Computed values

With AM05, we obtain for Ba1 Pd1 Y3 [Pm-3m, cubic] an atomic volume of 34.0 Å3/atom.
With r2SCAN+D3(BJ)-ATM, we obtain for Br1 Cl1 I1 Rb1 [R3m, rhombohedral] an atomic volume of 35.0 Å3/atom.
With MACE-MPA-0 (machine-learned potential), we obtain for Cu2 Hg2 In2 S3 Te3 [P1, triclinic] an atomic volume of 28.3 Å3/atom.
Calculations on ordered CdS0.25Te0.75 [Cm, monoclinic] with hybrid DFT (HSE06) yield an atomic volume of 32.6 Å3/atom.
With DFT (r2SCAN), we obtain for Ag1 Ga2 Na1 Te4 [I-4, tetragonal] an atomic volume of 32.4 Å3/atom.
Calculations on Pb5 Sn1 Te6 [C2/m, monoclinic] (+2.25% (100) biaxial strain) with PET-MAD-S 1.6 (machine-learned potential) yield an atomic volume of 35.3 Å3/atom.
Calculations on K1 Rh1 Se2 [R3m, rhombohedral] with mBEEF yield an atomic volume of 23.1 Å3/atom.
Calculations on KNa2AsO4 [I-42m] with DFT (LDA) yield an atomic volume of 14.2 Å3/atom.